a-InGaZnO$_4$ obtained at a quenching rate of 270 K ps⁻¹, In atom (bonded to 5 O; 3.17 Å from the defect) at interstitial H (charge -1; as a hydroxyl; nearest metals Zn at 2.1 Å, Ga at 2.3 Å, Ga at 2.5 Å, In at 2.9 Å and In at 3.2 Å) / LAK on r2SCAN geometries (remark: such values missed their lab check, which had only other elements; a learned potential made the glass; metals trap two of the electrons, and in HSE06 such forms are almost never as stable as charge +1; includes a lasting rearrangement of the glass) / ¹¹⁵In quadrupolar coupling constant C_Q 252 MHz